ordered Mg0.2Cd0.8O (001) (I4/m, #87), 4.6 Å slab
functional: r2SCAN meta-GGA
valence band maximum below the vacuum level: 5.01 eV

LiO2Cl, sheet
functional: HSEsol
valence band maximum below the vacuum level: 6.20 eV

Cs5H4Br (010) (C2/m, #12), 9.1 Å slab
functional: r2SCAN meta-GGA
valence band maximum below the vacuum level: 3.34 eV

gallium monoarsenide (GaAs) (P42/mnm, #136), (100) surface, 6.9 Å slab
functional: HSE06 hybrid DFT
valence band maximum below the vacuum level: 5.48 eV
measured: GaAs (F-43m): ionisation energy 5.29 eV ((100) face, c(4x4) reconstructed surface)

CuCd2GaS4 (Cm), (010) surface, 3.9 Å film
functional: DFT-LDA
valence band maximum below the vacuum level: 5.54 eV

In2GaAlSe6 (C2/c), (001) surface, 7.9 Å film
functional: r2SCAN meta-GGA
valence band maximum below the vacuum level: 5.98 eV

Cu2ZnCl4 (101) (I-42m, #121), 9.5 Å slab
functional: r2SCAN meta-GGA
valence band maximum below the vacuum level: 5.87 eV

BaIrGaO6 (11-20) (P312, #149), 5.2 Å slab
functional: DFT-LDA
valence band maximum below the vacuum level: 5.97 eV

Fr2NiCl6 (110) (Fm-3m, #225), 7.3 Å slab
functional: EV93
valence band maximum below the vacuum level: 6.34 eV

MgPbS2 (100) (C2/m, #12), 14.0 Å slab
functional: DFT (PBEsol)
valence band maximum below the vacuum level: 4.32 eV

GaAlB2P4 (010) (Cm, #8), 5.2 Å slab
functional: BEEF-vdW
valence band maximum below the vacuum level: 5.69 eV

LaAgOSe (100) (P4/nmm, #129), 10.2 Å slab
functional: r2SCAN meta-GGA
valence band maximum below the vacuum level: 3.79 eV

ordered Hg0.5Zn0.5Se (010) (Cm, #8), 8.3 Å slab
functional: r2SCAN meta-GGA
valence band maximum below the vacuum level: 5.77 eV

nickel diselenide (NiSe2) (P-3m1, #164), 2D sheet, number of layers: 1
functional: r²SCAN+D3(BJ)
valence band maximum below the vacuum level: 5.15 eV

AgZnAsO4 (I-4), (100) surface, 12.4 Å film
functional: TASK
valence band maximum below the vacuum level: 6.66 eV

FeSeS (001) (P213, #198), 11.0 Å slab
functional: HSE06 hybrid DFT
valence band maximum below the vacuum level: 5.94 eV